quadruple perovskite TmCu3Mn4O12 by r2SCAN+U => imaginary dielectric function ε_2 (interband only) at 0.5 eV 4.3, imaginary dielectric function ε_2 (interband only) at 0.75 eV 2.1, imaginary dielectric function ε_2 (interband only) at 1 eV 1.5, imaginary dielectric function ε_2 (interband only) at 1.25 eV 1.4, imaginary dielectric function ε_2 (interband only) at 1.5 eV 1.3, imaginary dielectric function ε_2 (interband only) at 2 eV 4.0
LaNiPd (space group P-6m2, no. 187) by DFT (r2SCAN) => imaginary dielectric function ε_2 (interband only) at 0.5 eV 35, imaginary dielectric function ε_2 (interband only) at 0.75 eV 26, imaginary dielectric function ε_2 (interband only) at 1 eV 27, imaginary dielectric function ε_2 (interband only) at 1.25 eV 28, imaginary dielectric function ε_2 (interband only) at 1.5 eV 28, imaginary dielectric function ε_2 (interband only) at 2 eV 24
Pt12CuSn3 (space group P4/mmm, no. 123) by DFT (r2SCAN) => imaginary dielectric function ε_2 (interband only) at 3 eV 17, imaginary dielectric function ε_2 (interband only) at 5 eV 6.7
Y2Rh5CuSi2 (space group P4/mbm, no. 127) by DFT (r2SCAN) => imaginary dielectric function ε_2 (interband only) at 0.5 eV 48, imaginary dielectric function ε_2 (interband only) at 0.75 eV 35, imaginary dielectric function ε_2 (interband only) at 1 eV 29, imaginary dielectric function ε_2 (interband only) at 1.25 eV 30, imaginary dielectric function ε_2 (interband only) at 1.5 eV 33, imaginary dielectric function ε_2 (interband only) at 2 eV 24
SrAu4Al8Si (space group I4/mmm, no. 139) by DFT (r2SCAN) => imaginary dielectric function ε_2 (interband only) at 3 eV 16, imaginary dielectric function ε_2 (interband only) at 5 eV 6.6
LaMg2Ag4 (space group I4/mmm, no. 139) by DFT (r2SCAN) => imaginary dielectric function ε_2 (interband only) at 3 eV 7.0, imaginary dielectric function ε_2 (interband only) at 5 eV 5.1
AcCmN2 (space group R-3m) by DFT (r2SCAN) => imaginary dielectric function ε_2 (interband only) at 0.5 eV 11, imaginary dielectric function ε_2 (interband only) at 0.75 eV 7.8, imaginary dielectric function ε_2 (interband only) at 1 eV 6.6, imaginary dielectric function ε_2 (interband only) at 1.25 eV 6.3, imaginary dielectric function ε_2 (interband only) at 1.5 eV 5.7, imaginary dielectric function ε_2 (interband only) at 2 eV 4.8
Nb3Al2C (space group P4132) by DFT (r2SCAN) => imaginary dielectric function ε_2 (interband only) at 0.5 eV 92, imaginary dielectric function ε_2 (interband only) at 0.75 eV 30, imaginary dielectric function ε_2 (interband only) at 1 eV 28, imaginary dielectric function ε_2 (interband only) at 1.25 eV 29, imaginary dielectric function ε_2 (interband only) at 1.5 eV 33, imaginary dielectric function ε_2 (interband only) at 2 eV 25